When ZrTiCu2 [Cm, monoclinic] (under uniaxial strain of +0.5% in the [001] direction) is calculated with LDA, the calculated energy gap is 0.00 eV.
When Hg3S2Se [P3m1, trigonal] (at p = 4 GPa) is calculated with PBE0, the calculated energy gap is 0.55 eV.
When In4AlGa3N7P [Pm] (+3% biaxial strain in the (001) plane) is calculated with PBE, the calculated energy gap is 0.00 eV.
We ran PBEsol on Nb2MoRu3Si3 [Amm2, orthorhombic] and found that its calculated energy gap is 0.00 eV.
When zinc blende gallium phosphide (under uniaxial strain of +2% in the [110] direction) is calculated with GW (G0W0 from PBE), the calculated energy gap is 1.90 eV. When GaP (F-43m) is measured, the band gap is 2.24 eV (p-type).
When Hf3SnO8 [C2/m, monoclinic] is calculated with mBJ, the calculated energy gap is 4.45 eV.
When Li3SrAlTe4 [P-43m, cubic] (+2% isotropic strain within the (001) plane) is calculated with HSEsol, the calculated energy gap is 2.00 eV.
When CuGaCl4 [Cmmm] (at 4 GPa) is calculated with PBEsol+D3, the calculated energy gap is 0.32 eV.